Simulation summary

At the PBEsol ΔSCF on r2SCAN geometries level, substitutional Sb neighboring an interstitial Cl atom in diamond cubic Si (charge 0, atom: Si with 1 Cl at 2.08 Å and 3 Si at 2.32 to 2.34 Å, 2.1 Å from the defect) (remark: such values missed their lab check; one k-point can split like atoms by about 0.3 eV; the frozen core may make Si's shifts 10 to 20% too large) shows a ΔBE(Si 2p) vs. defect-free bulk of 0.34 eV. According to PBEsol ΔSCF on HSE06 geometries, a Si atom (bonded to 3 O at 1.66 to 1.68 Å and 1 Si at 2.56 Å; 1.5 Å from the defect's centre; 2.4 Å into the amorphous SiO2 from the Si/SiO2 interface at the channel's lower face) at an O vacancy (charge 0; 1.3 Å into the amorphous SiO2 from the Si/SiO2 interface at the channel's lower face) in a stack of HfO2 on Si(001) with an interfacial SiO2 layer (remark: atoms' shifts narrowly missed their lab check; one small model of the interface; the frozen core made Si's shifts 12% too large in test molecules) has a ΔEB(Si 2p) relative to the same atom in the defect-free system of -1.07 eV, a ΔEB^initial(Si 2p) vs. the same atom without the defect of -0.03 eV and a contribution of final-state screening to the silicon 2p XPS shift compared with the same atom without the defect of -1.04 eV. According to PBEsol ΔSCF on HSE06 geometries, a Si atom (bonded to 3 O at 1.63 to 1.64 Å and 1 Si at 2.55 Å; 1.4 Å from the defect's centre; 4.5 Å into the amorphous SiO2 from the interface) at an O vacancy (charge 0; 5.5 Å into the amorphous SiO2 from the interface) in a stack of SiO2 film on the Si(110) substrate (remark: atoms' shifts narrowly missed their lab check; one small model of the interface; the frozen core made Si's shifts 12% too large in test molecules; includes this model's interface dipole) has a Si 2p XPS chemical shift from the mean binding energy inside the defect-free silicon of 3.12 eV, an initial-state contribution to the Si 2p core-level shift relative to the mean line position inside the defect-free Si of 1.43 eV and a ΔBE(Si 2p), final-state term, w.r.t. mean line inside defect-free Si of 1.69 eV. At the r2SCAN ΔSCF on HSE06 geometries level, a Si atom (bonded to 3 O at 1.62 to 1.64 Å and 1 Si at 2.27 Å; 3.6 Å from the defect's centre; 1.4 Å into the amorphous SiO2 from the interface) at an O vacancy with added F (charge -1; 1.6 Å into the amorphous HfO2 from the interface) in a stack of amorphous HfO2 on amorphous SiO2 (remark: atoms' shifts narrowly missed their lab check; one small model of the interface; includes a wider rearrangement of the stack; atoms move off their sites; the frozen core made Si's shifts 12% too large in test molecules) shows a ΔEB(Si 2p) referenced to the average line position inside the a-SiO2 layer without the defect of -1.59 eV.